Calculated properties

[DFT-r2SCAN] bismuth nickelate [R3, rhombohedral], (01-12) face: γ_surf = 0.78 J/m2
[DFT-HSE06] Mn2MoF7 [C222_1, orthorhombic]: computed bandgap = 3.85 eV
[r2SCAN+U] YCrO3 [R3c]: net spin moment = 0.00 Bohr magnetons per atom
[r2SCAN+DMFT at 600 K with a fixed double counting, paramagnetic] Nb12WMn3 [Fm-3, cubic], double counting: fixed, bands: r2scan, kelvin: 600: energy gap from paramagnetic DMFT = 0.0 eV, largest single-axis instantaneous local moment from dynamical mean-field theory = 2.52 μ_B